Task: estimate the DFT (r2SCAN) result for SrPt2Ga2 (space group I4/mmm).
Answer: ε2 at 0.5 eV excluding the intraband (Drude) term 65, ε2 at 0.75 eV excluding the intraband (Drude) term 50, ε2 at 1 eV excluding the intraband (Drude) term 37, ε2 at 1.25 eV excluding the intraband (Drude) term 26, ε2 at 1.5 eV excluding the intraband (Drude) term 20 and ε2 at 2 eV excluding the intraband (Drude) term 19